According to PBEsol, rutile SnO2 (remark: without LO-TO splitting) has an ω_max(Γ) of 733 1/cm. Experiment gives it a highest zone-centre phonon of 782 cm⁻¹ (rutile, single crystal, B2g).

At the HSE06 level, BaCrNiAs2 (I-4m2, No. 119) (at a pressure of 16 GPa) (remark: doubtful) shows a computed E_g of 0.0 eV.

At the r2SCAN level, TaTiSi (I4/mmm, No. 139) shows a room-temperature resistivity of 21 uOhm cm.

According to r2SCAN, InGa2Al2P5 (Imm2, No. 44) has a longitudinal sound speed in the polycrystalline material of 6.482 km/s, a transverse elastic wave velocity in the polycrystal of 3.723 km/s and a Debye temperature Θ_D from the average sound velocity of 444.1 K.

According to PET-OMAD-S (machine-learned potential), ordered PtS0.5Se0.5 (P-4m2, No. 115) (remark: without LO-TO splitting) has an ω_max(Γ) of 418 1/cm.

At the PBEsol level, Mn5Sn (Cmmm, No. 65) shows a ΔH_f of 0.0 eV per atom.

At the PBEsol level, BiAlTe3 (P2_1/m, No. 11) shows a ΔH_f of -0.2 eV per atom.

According to HSE06, Rh3CuAl4 (P4/mmm, No. 123) has an incompressibility of 186 GPa.

According to r2SCAN, TiO (P-6m2, No. 187) has a ΔH_f of -2.7 eV per atom. When TiO (phase not stated) is measured, the formation enthalpy is -518.4 kJ/mol (298 K).

According to MS1, Sr2RuAlO6 (Fm-3m, No. 225) (+1.5% biaxial strain in (001), no Poisson relaxation) (remark: not the ground state; doubtful: the cell isn't fully relaxed) has a max. atomic spin moment m_s of 1.941 μB, a strain energy of 6.310 meV per atom and a direction-averaged in-plane stress σ_ip (positive for tension) of 5.928 GPa.

At the r2SCAN level, Ni3PdZn8 (Pm-3m, No. 221) shows a D_calc of 7.342 g cm⁻³, a mean nearest-neighbour distance of 2.437 angstrom, a lattice parameter a of 5.669 angstrom and a Zn-site bond length averaged over the 10 nearest neighbours of 2.683 angstrom.

At the M08-SO level, TiSi3C4 (Amm2, No. 38) (+1% (001) biaxial strain) shows a computed E_g of 4.9 eV.

According to GLLB-SC, Bi2S2Te (C2/m, No. 12) (+1.5% strain applied along the [100] axis) has a computed smallest direct gap of 2.279 eV.

According to LDA, In3Ga3N4As2 (P3m1) (remark: doubtful: it includes the strain energy of another functional's geometry) has a ΔH_f of -0.2 eV per atom.

According to PBEsol, Ca2LaTaO6 (R-3, No. 148) (+0.8% (0001) biaxial strain) has a softest optical mode frequency at q = 0 (negative if unstable) of 117.4 1/cm, an average high-frequency dielectric constant of 4.433, a polarization-averaged long-wavelength refractive index of 2.106 and a refractive index difference n_e − n_o of -0.012.

According to AM05, GeSi6C (R3m) (+1.6% uniaxial strain along [1-100]) has a near-Fermi-level density of states (DOS, window half-width ≈ 0.2 eV) of 0.047 states/eV per atom.